crystal  space group  method  remark  result
orthorhombic GaBa6Ge2  Immm  r2SCAN meta-GGA  -  magnetisation 0.066 T; spin polarisation at Fermi level 2 %
monoclinic MoSc3N4  P2/c  HSE06 hybrid DFT  -  theoretical band gap 1.28 eV
YbBi2S4  Pnma  r2SCAN meta-GGA  -  volume 23.9 Å³/atom
orthorhombic Zn6CuIr5  Cmmm  r2SCAN meta-GGA  -  electrons per atom (filled shells, Ir 5d) 8.5; band centre from the Fermi level (filled shells, Ir 5d) -2.31 eV; electrons per atom (filled shells, Cu 3d) 9.8; band centre from the Fermi level (filled shells, Cu 3d) -2.91 eV; electrons per atom (filled shells, Zn 3d) 10; band centre from the Fermi level (filled shells, Zn 3d) -6.96 eV
monoclinic AgBa4I2Br  P2/m  r2SCAN+rVV10  -  field gradient Vzz (Ag) 4.22 ×10²¹ V/m²; field gradient's asymmetry (Ag) 0.83; field gradient Vzz (Br) -2.90 ×10²¹ V/m²; field gradient's asymmetry (Br) 0.46; quadrupole coupling size (Br) 21.7 MHz; highest NQR line (Br) 11.2 MHz
orthorhombic CrSm8Te13Cl  Cmc21  r2SCAN+rVV10  4f levels left out  states at Fermi level with spin-orbit coupling 0.06 per eV per atom
orthorhombic AlCaB14  Imma  r2SCAN meta-GGA  -  resistivity times mean free path along worst axis 58.6 ×10⁻¹⁶ Ω m²
monoclinic SnCrLaCaO6  Pc  r2SCAN+U  -  field gradient Vzz (Sn) 1.16 ×10²¹ V/m²; field gradient's asymmetry (Sn) 0.91
cubic Pd2MnSc  Fm-3m  r2SCAN meta-GGA  -  energy of formation -0.71 eV/atom
tetragonal Al6WHf  P4/mmm  r2SCAN meta-GGA  -  states at Fermi level with spin-orbit coupling 0.30 per eV per atom; cohesive energy with spin-orbit coupling 4.69 eV/atom
tetragonal Pd7As2Te  I4/mmm  r2SCAN meta-GGA  -  mean Bader charge (Pd) -0.08 e; mean Bader charge (As) 0.16 e; mean Bader charge (Te) 0.22 e
Ba2AlBi2  Ibam  r2SCAN+rVV10  -  energy of formation -0.80 eV/atom
orthorhombic Sn7Fe2Ca3  Cmmm  r2SCAN meta-GGA  -  mean Bader basin volume (Ca) 15.3 Å³; mean Bader basin volume (Fe) 17.3 Å³; mean Bader basin volume (Sn) 31.5 Å³
monoclinic In2Pd3Sb2  P21/c  r2SCAN meta-GGA  -  states at the Fermi level per eV per atom of its element (Pd 4d) 0.17; states at the Fermi level per eV per atom of its element (In 5s) 0.079; states at the Fermi level per eV per atom of its element (In 5p) 0.23; states at the Fermi level per eV per atom of its element (Sb 5s) 0.031; states at the Fermi level per eV per atom of its element (Sb 5p) 0.44
orthorhombic ZrHf4N6  Cmcm  r2SCAN meta-GGA  -  resistivity times mean free path along worst axis 39.1 ×10⁻¹⁶ Ω m²
orthorhombic Pu3CsF9  Amm2  r2SCAN meta-GGA  -  volume 22.2 Å³/atom
rhombohedral Pt3Ba2SbO12  R-3m  r2SCAN meta-GGA  -  nearest neighbours (Pt–O) 1.94 Å; nearest neighbours (Sb–O) 1.98 Å; nearest neighbours (Ba–O) 2.92 Å
monoclinic PaCa2Cs3O6  C2/m  r2SCAN meta-GGA  -  theoretical least direct gap with spin-orbit coupling 3.00 eV
Rb2NaScAt6  Fm-3m  HSE06 hybrid DFT  -  theoretical least direct gap 2.91 eV; theoretical band gap with spin-orbit coupling 2.38 eV; theoretical least direct gap with spin-orbit coupling 2.38 eV
orthorhombic Al3Er2Ge4  Cmce  r2SCAN meta-GGA  -  elastic constant (C11) 111 GPa; elastic constant (C12) 48.9 GPa; elastic constant (C13) 61.9 GPa; elastic constant (C22) 164 GPa; elastic constant (C23) 66.7 GPa; elastic constant (C33) 140 GPa
RbMn3FeO8  Cm  r2SCAN+U  -  net moment 0.00 μB/atom
tetragonal CmTeF  P4/nmm  r2SCAN meta-GGA  -  mean Bader charge (Cm) 1.89 e; mean Bader charge (Te) -1.04 e; mean Bader charge (F) -0.85 e
tetragonal GaTa5B2  I4/mcm  r2SCAN meta-GGA  -  states at the Fermi level 0.41 per eV per atom
monoclinic Sn4Rh2Ni  C2/m  r2SCAN meta-GGA  -  interband ε2 (0.5 eV) 47; interband ε2 (0.75 eV) 45; interband ε2 (1 eV) 39; interband ε2 (1.25 eV) 37; interband ε2 (1.5 eV) 25; interband ε2 (2 eV) 19